{"formula": "SrTe₃O₈(100) surface", "sg": "#84", "case": "top layer half a layer of O, then O and 2 O, from the bulk band edges", "xc": "r2SCAN", "CBM depth below vacuum [eV]": 4.68}
{"formula": "cubic GaAs", "case": "Au incorporated on the Ga sublattice (Au(Ga))", "experiment": "GaAs (F-43m): defect level above the valence band = 0.05 eV (for Au, acceptor, Hall effect), defect level above the valence band = 0.4 eV (for Au, acceptor, Hall effect)", "xc": "DD-RSH-CAM", "remark": "further charges may be stable", "(−/0) CTL above the VBM [eV]": 0.54, "(−/0) CTL below the CBM [eV]": 0.99, "(2−/−) CTL above the VBM [eV]": 0.97, "(2−/−) CTL below the CBM [eV]": 0.56}
{"formula": "K₂CdO₂", "sg": "#60", "case": "O self-interstitial (Oᵢ)", "xc": "r²SCAN with HSE06 band edges", "number of unpaired electrons per defect of charge 0": 0.00, "number of unpaired electrons per defect of charge -1": 1, "number of unpaired electrons per defect of charge -2": 0.00}
{"formula": "SiC", "sg": "F-43m", "case": "Ar migration by the interstitial mechanism, 3C, charge 0", "xc": "r2SCAN", "migration barrier in all three dimensions [eV]": 1.81}
{"formula": "PtI₃", "sg": "#15", "case": "H interstitial defect (Hᵢ)", "xc": "r²SCAN+rVV10 with HSE06 band edges", "(0/+) CTL above the VBM [eV]": 0.98, "(0/+) CTL below the CBM [eV]": 0.02}
{"formula": "MgZrIrIn", "sg": "#216", "case": "B incorporated on the In sublattice (B(In))", "xc": "r²SCAN with HSE06 band edges", "number of unpaired electrons per defect of charge 0": 0.00, "number of unpaired electrons per defect of charge -1": 1}
{"formula": "NaZnP", "sg": "#129", "case": "Na vacancy (V(Na)), defect formation energy minimized over growth conditions", "xc": "r²SCAN with HSE06 band edges", "energy of formation for net charge 0 with the electron chemical potential at the VBM [eV]": 0.98, "energy of formation for net charge -1 with the electron chemical potential at the VBM [eV]": 1.02}
{"formula": "4H-ZnS(10-10) surface", "case": "top layer half a layer of Zn₂S₂, then ZnS, from the bulk band edges", "experiment": "ZnS (phase not stated): ionisation energy = 7.5 eV", "xc": "r2SCAN", "ionization potential [eV]": 6.42}
{"formula": "HgCdTe₂(112) surface", "sg": "#115", "case": "top layer HgCdTe₂, then HgCdTe₂, from the bulk band edges", "xc": "r²SCAN+rVV10", "CBM depth below vacuum [eV]": 4.92}
{"formula": "Ag₆CoF₁₂(10-11) surface", "sg": "#148", "case": "top layer 2 F, then Ag", "xc": "r2SCAN", "local moment on the silver atoms nearest the surface [μ_B]": 0.31}
{"formula": "Ag2CdSiTeSe3", "sg": "Cm", "case": "Si vacancy", "xc": "r²SCAN+rVV10 with HSE06 band edges", "zero-phonon energy for electron capture at a centre of charge +2 [eV]": 0.78, "E_rel (e⁻ capture at q = +2) [eV]": 0.49, "average vibrational quantum for electron capture by a centre of charge +2 [meV]": 16, "lower limit on the Huang–Rhys factor for electron capture by a center of charge +2": 31.0, "classical barrier for electron capture by multiphonon emission at a center of charge +2 [eV]": 0.04}
{"formula": "NaAgZnF4", "sg": "Imma", "case": "interstitial F, in the growth that favours it most", "xc": "r²SCAN with HSE06 band edges", "remark": "Its formation energy is below zero at every Fermi level, so either the crystal takes up this defect in bulk, or a competing phase that would limit it isn't listed", "energy of formation for net charge 0 with the electron chemical potential at the VBM [eV]": -0.40, "energy of formation for net charge -1 with the electron chemical potential at the VBM [eV]": 2.22}